Computed values

Calculations on one Sn atom on free-standing monolayer 1H-WSe2 with two neighbouring Se vacancies in the upper face (at the transition state for passing through) with r²SCAN+rVV10 yield a sheet deformation energy of 7.38 eV.
Calculations on single In atom on suspended graphene with one C vacancy and N substituted at all 3 rim sites (at the transition state for passing through) with r²SCAN+rVV10 yield a sheet deformation energy of 5.55 eV.
With rev-vdW-DF2, we obtain for W/1H-NbS2 free-standing monolayer with one S2 double vacancy, both S atoms of a column removed (one W atom) (at the transition state for passing through) a sheet deformation energy of 4.16 eV.
With r²SCAN+rVV10, we obtain for Mn single atom on defective free-standing 1H-WSe2 monolayer with a four-atom vacancy (1 W + 3 neighbouring Se) cut from the upper side (at the transition state for passing through) a sheet deformation energy of 1.08 eV.
With r²SCAN+rVV10, we obtain for one Ni atom on free-standing pristine monolayer 1T-HfS2 (at the transition state for passing through) a sheet deformation energy of 1.98 eV.
Calculations on lone hafnium atom on a free-standing one-layer 1H-WS2 membrane with a small pore of two neighbouring missing S columns (at the transition state for passing through) with r²SCAN+rVV10 yield a sheet deformation energy of 5.58 eV.
Calculations on Ga adatom on free-standing h-BN monolayer containing a four-atom nanopore (one N and its three nearest neighbours) with O in place of its 6 rim atoms (at the transition state for passing through) with r²SCAN+rVV10 yield a sheet deformation energy of 0.06 eV.
With r²SCAN+rVV10, we obtain for an isolated Ni atom on suspended defect-free single-layer 2H-MoS2, strained 2% biaxially in tension (at the transition state for passing through) a sheet deformation energy of 2.77 eV.